Computed values

A neutral Se self-interstitial (Se_i) in tetragonal Y5SiSe4 [I4/m] (30-atom supercell) was studied in HSE06, where its density of electronic states g(E) within roughly 0.4 eV on either side of the Fermi level equals 0.303 states/eV per atom.

Within HSE06, Rb2FeI4 [P21] is found to have a calculated HOMO-LUMO gap of 3.378 eV and a largest atomic spin magnetic moment of 3.648 Bohr magnetons.

Within PBEsol, cubic LiNbOsSn [F-43m] is found to have an elastic stiffness coefficient c44 of 105.0 GPa, an isotropic Poisson ratio (VRH) of 0.306, a longitudinal wave speed c_L in a polycrystal of 5.141 km/s, an aggregate shear-wave velocity V_S of 2.718 km/s and a Debye temperature (elastic) of 362.0 K.

A (1 0 0) slab of tetragonal Cs2SbOF5 [I4mm] (6.3 Å thick film) was studied in PBEsol+D3(BJ), where its calculated E_gap equals 3.60 eV.

The (11-20) surface of Rb4BeP2 [R-3m] (14.4 Å film) was studied in r²SCAN, where its surface formation energy equals 0.32 J/m2.

orthorhombic YScN2 [Pmmm] was studied in r²SCAN, where its hole effective mass m_h* harmonically averaged over directions equals 0.367 mₑ, its polycrystalline shear modulus in the Voigt-Reuss-Hill approximation equals 140.8 GPa, its E_VRH equals 337.7 GPa, its isotropic Poisson ratio (VRH) equals 0.200, its longitudinal wave speed c_L in a polycrystal equals 8.547 km/s and its aggregate shear-wave velocity V_S equals 5.237 km/s.

A (1 0 1) slab of tetragonal Tb2O2Te [I4/mmm] (3.7 Å thick film) was studied in PBEsol+SOC, where its density of electronic states g(E) within roughly 0.2 eV on either side of the Fermi level equals 2.938 states/eV per atom, its largest atomic spin magnetic moment equals 5.706 Bohr magnetons and its maximum absolute site-resolved orbital moment m_orb equals 1.866 Bohr magnetons.

Within MACE-MPA-0 (machine-learned potential), a neutral Al antisite on the Cu site (AlCu) in orthorhombic Pt2CuAl6 [Immm] (36-atom cell, μ_i = μ_i(pure element)) is found to have a ΔE_f of 0.78 eV.

A slab model of the (110) surface of GdCrO4 (approximately 10 Å thick, with Se on the outermost O sites) was studied in r²SCAN (remark: doubtful), where its total magnetic moment per atom equals 1.11 Bohr magnetons per atom.

Within mTASK, a (1 1 0) slab of tetragonal WRhPt [I4mm] (11.7 Å thick film) is found to have a workfunction of 4.35 eV.

Within PBEsol, a neutral Cr-on-In antisite in a sheet of InCrS3 (20-atom cell) is found to have a net spin magnetic moment per cell of 15 Bohr magnetons and a largest atomic spin magnetic moment of 2.791 Bohr magnetons.

Within rev-vdW-DF2, a neutral Au antisite on the Pd site (AuPd) in rhombohedral Pd2AuSn4 [R-3m] (28-atom cell, μ_i = μ_i(pure element)) (remark: doubtful: it includes the strain energy of another functional's geometry) is found to have a ΔE_f of 0.74 eV.